DFT results

Sc4SnN2S (P-6m2), neutral N vacancy, 32-atom cell, from the pure elements
functional: HSE06
remark: doubtful: it includes the strain energy of another functional's geometry
defect formation energy: 4.82 eV

triclinic TaNb4VC3 (#1), neutral vanadium vacancy defect, 36-atom cell, from the pure elements
functional: TM
remark: doubtful: it includes the strain energy of another functional's geometry
defect formation energy: 4.87 eV

hexagonal Pd2Ag7 (#189), neutral Pd vacancy defect, 27-atom cell, Ag-rich
functional: PET-OMat-S (machine-learned potential)
remark: doubtful: the cells may differ in a second way, such as a distortion that only some of them made, so their differences needn't come from the stated change
defect formation energy: 0.64 eV

tetragonal NbMnPt14 (#123), neutral Pt vacancy defect (site 3 of 5), 32-atom cell, from the pure elements
functional: PBEsol
defect formation energy: 1.94 eV